When the reaction Se-Se + CH3OH → Se-OCH3 + H-Se of one molecule with one Se-Se bond in amorphous GeSe2 (at one 2.31 Å bond picked for a low product, with the attacked Se bonded to 1 Se and 1 Ge, and the leaving Se to 1 Se and 1 Ge at an angle of 108° to the bond, in the product) is calculated with r2SCAN+rVV10 (remark: a learned potential made the glass), the Se–Se distance between the attacked center and the leaving atom is 3.76 angstrom, the Se–O distance (attacked atom to the molecule's O) is 1.84 angstrom, the separation between the incoming molecule's O and the transferred H is 3.29 angstrom and the distance between the leaving Se and the transferred H is 1.49 angstrom.